Simulation summary

bare (100)-oriented MgO surface, ordered monolayer of the carboxylic acid C7H6O2 (R-COOH → RCOO* + H*, R = phenyl, H* on a surface anion), 4.55 × 10¹⁴ molecules/cm², 2 per cell
functional: rev-vdW-DF2
remark: this kind of calculation missed its lab check; such changes were mostly too negative
work function change upon coating (vacuum level shift, no band bending): 0.38 eV

Ga atom dissolved interstitially in amorphous LaAlO3, mean of per-cell minimum-energy sites
functional: DD-PBE0 on r²SCAN geometries
remark: not checked against measurements; a learned potential made the glass; charge or spin leaves the guest in some cells
E(0/+) - E_VBM: 5.00 eV

CH2CHCHC* → CHCHCHC* + H* on Rh(100)
functional: harmonic transition-state theory on r²SCAN+rVV10//rev-vdW-DF2
remark: the same calculation in rev-vdW-DF2 missed its lab check on barriers
log10 of the forward rate coefficient in s⁻¹ at 200 °C: 10.4
log10 of the forward rate coefficient in s⁻¹ at 300 °C: 10.9
log10 of the forward rate coefficient in s⁻¹ at 400 °C: 11.2
log10 of the backward rate constant in site⁻¹ s⁻¹ at 300 °C and unit coverages: 7.8

HfO4Si in I41/amd, tungsten replacing silicon (W_Si)
functional: HSE06
spectral width of the emission at T = 300 K (e⁻ capture, initial q = +2): 0.85 eV

near-interface V_Si for SiO2 on polar-face 4H-SiC (model 3), 4H-SiC (0001) (Si face) against SiO2, interface 1, 0.6 Å deep on the 4H-SiC side, C_3O_1 site
functional: HSE06
remark: one site in one model; the defect moves or rebonds away from this site; its rebonding leaves an atom further out short of a bond; a broken-symmetry spin state
net magnetic moment (spin only) in charge state +1: 1 μ_B
shortest distance between C atoms on opposite sides of the vacancy, charge state +1: 1.47 angstrom
largest Hirshfeld atomic magnetic moment, on C, in charge state +1: 1.10 μ_B

gaseous Mo(SiH3)F5, name: pentafluoro(silyl)molybdenum
functional: binary-encounter-Bethe (BEB) theory on G0W0 levels//ωB97X-D3(BJ)
remark: not checked against measurements
total electron-impact ionization cross section at 100 eV: 14.2 Å²
total electron-impact ionization cross section at 200 eV: 12.5 Å²
total electron-impact ionization cross section at 500 eV: 7.99 Å²
total electron-impact ionization cross section at 1000 eV: 5.03 Å²

one additional O atom incorporated in an amorphous Ti42C17N41 matrix, saddle point that sets the percolation threshold energy in one cell, nearby Ti at 1.88, 2.00 and 2.01 Å, not ZPE-corrected
functional: RPBE on rescaled r²SCAN geometries
remark: not checked against measurements; for H in metallic glasses such barriers are mostly above the measured ones; a learned potential made the glass
Ea,perm (per atom, vs. triplet O2 gas): -0.21 eV
Ea for diffusion: 2.89 eV

AlTi in P4/mmm, chlorine at an interstitial site (Cl_i), p(HCl) = p(H2) = 1 bar, assuming no compound formation
functional: RPBE on rescaled r²SCAN geometries
remark: not checked against measurements; run without spin, though r2SCAN would give the crystal moments
log₁₀ solubility of Cl (Cl/host atomic ratio) at 100 °C: -49.1
log₁₀ solubility of Cl (Cl/host atomic ratio) at 400 °C: -29.6
log₁₀ solubility of Cl (Cl/host atomic ratio) at 800 °C: -20.5

wurtzite GaN in P63mc, F on N's site next to Fe on Ga's site, charge +2, spin 5/2, about Cs symmetry, nucleus: Fe with 3 N at 1.91 to 1.92 Å and 1 F at 2.10 Å, part of the defect and with the most spin
functional: HSE06
remark: transition-metal guests' couplings missed their lab check; the orbital term is left out, and may be large
isotropic hyperfine constant a of iron-57: -7.95 MHz
anisotropic ⁵⁷Fe hyperfine coupling constant b (A∥ = a + 2b): -0.19 MHz

tetragonal BaO3Ti, potassium at an interstitial site (K_i), best-case growth conditions for incorporation, μ_K = 0 eV with the elemental standard state as zero
functional: r²SCAN with HSE06 band edges
remark: the perfect host is probably unstable at 0 K; a lower state may be missing; not checked against measurements
E_form at the VBM (q = +1): 3.13 eV
defect formation energy at mid-gap: 4.78 eV

IrO2(110) at zero adsorbate coverage, etch step *OH + *OH → *O + H2O(g) (H2O forming from OH and a neighbouring OH; once the site has reacted with 2 HCl), simulation cell with a 1.20 nm² cross-section parallel to the surface
functional: RPBE//r²SCAN+rVV10
remark: not checked against measurements; its electronic state is in doubt; the initial surface may have a lower form
Ea,rev (from the adsorbed products): 0.99 eV

the gas-phase protolysis Mo(N(CH3)2)4 + (CH3)3CNH2 → Mo((CH3)3CNH)(N(CH3)2)3 + HN(CH3)2
functional: PBE0-D3(BJ)//ωB97X-D3(BJ)
remark: the same calculation in ωB97M-V missed its lab check on activation energies; part of the path wasn't followed, so the barrier may be higher
activation enthalpy ΔH‡ at 298 K for the singlet pathway from isolated reactants: 73.8 kJ/mol